{"formula": "Li2Y2Zn15", "sg": "R-3m", "xc": "r²SCAN", "net magnetic moment μ [μB per atom]": 0.00}
{"formula": "Pt4Y3Si4", "sg": "Immm", "xc": "r²SCAN", "mass per unit volume [g cm⁻³]": 9.43, "energy relative to competing phases [meV per atom]": 9, "cohesive energy E_c [eV atom⁻¹]": 6.10, "DOS at the Fermi level [per eV per atom]": 0.56}
{"formula": "(001)-oriented RuNbB surface", "sg": "Pmma", "xc": "r²SCAN", "surface energy σ [J/m²]": 3.13}
{"formula": "AlZn2PN4", "sg": "I-4", "xc": "HSE", "calculated E_gap [eV]": 4.41}
{"formula": "GaHg2AgTe4", "sg": "I-42m", "xc": "r²SCAN+rVV10", "mass per unit volume [g cm⁻³]": 6.96, "energy relative to competing phases [meV per atom]": 2, "cohesive energy E_c [eV atom⁻¹]": 2.42}
{"formula": "defect pyrochlore TcPbO3", "xc": "r²SCAN", "mean atomic volume [Å^3/atom]": 13.9}
{"formula": "Hf2Ni3Si", "sg": "P63/mmc", "case": "(11-23) surface, no spin", "xc": "r²SCAN", "surface energy σ [J/m²]": 2.32}
{"formula": "TiLi4S4", "sg": "I-42m", "xc": "HSE", "calculated minimum direct energy gap [eV]": 3.90}
{"formula": "Bi2OS2", "sg": "P4/nmm", "xc": "vdW-DF3-opt2", "net magnetic moment μ [μB per atom]": 0.00}
{"formula": "Cu2CdSnSe2S2", "sg": "Fmm2", "xc": "r²SCAN", "net magnetic moment μ [μB per atom]": 0.00}
{"formula": "Zn8RuSi7Sb16", "sg": "I-4", "xc": "HSEsol", "calculated E_gap [eV]": 0.79}
{"formula": "(010)-oriented CuIrHf surface", "sg": "Cmcm", "xc": "r²SCAN", "surface energy σ [J/m²]": 1.82}